Computed values

monoclinic ZrO2 (P21/c), Cl on O's site next to a vacancy of O, charge +2, spin 1/2, on the O site with 3 Zr at a mean 2.09 Å and the O site with 3 Zr at a mean 2.09 Å, about C1 symmetry, nucleus: Zr with 6 O at 2.03 to 2.28 Å, 3.48 Å from the atom with the most spin / hybrid DFT (HSE06) (remark: hardly checked against measurements for such a metal; much of the isotropic part may be the PAW potential's error; the isotropic part is numerically unsure by about 3 MHz; the orbital term is left out, and may be large; the isotropic part lacks core polarization) / a$_{iso}$(⁹¹Zr) -54.2 MHz
ZrHfO$_4$ (Pc), W–La defect pair (W$_{\mathrm{Hf}}$–La$_{\mathrm{Zr}}$), polar orthorhombic phase, Hf and Zr in alternate (001) planes, charge -1, spin 1, about C1 symmetry, nucleus: Zr with 7 O at 2.04 to 2.25 Å, 3.43 Å from the atom with the most spin / DD-PBE0 on HSE06 geometries (remark: hardly checked against measurements for such a metal; the isotropic part is numerically unsure by about 3 MHz; the isotropic part lacks core polarization) / a$_{iso}$(⁹¹Zr) -5.97 MHz
monoclinic HfO$_2$, Zr–W defect pair (Zr$_{\mathrm{Hf}}$–W$_{\mathrm{Hf}}$), charge 0, spin 1, about C1 symmetry, nucleus: Zr with 7 O at 2.04 to 2.27 Å, part of the defect, 3.91 Å from the atom with the most spin / DD-PBE0 on HSE06 geometries (remark: hardly checked against measurements for such a metal; the isotropic part is numerically unsure by about 3 MHz; the isotropic part lacks core polarization) / a$_{iso}$(⁹¹Zr) 1.04 MHz
cubic Y$_2$O$_3$ (Ia$\bar{3}$), Zr–Ca defect pair (Zr$_{\mathrm{Y}}$–Ca$_{\mathrm{Y}}$), charge -1, spin 1/2, on the Y site with 6 O at a mean 2.28 Å and the Y site with 6 O at a mean 2.28 Å, about C1 symmetry, nucleus: Zr with 6 O at 2.14 to 2.29 Å, part of the defect and with the most spin / r2SCAN on HSE06 geometries (remark: hardly checked against measurements for such a metal; the isotropic part is numerically unsure by about 3 MHz; the isotropic part lacks core polarization; in a test radical the isotropic part was over 25% off the all-electron value) / a$_{iso}$(⁹¹Zr) -18.6 MHz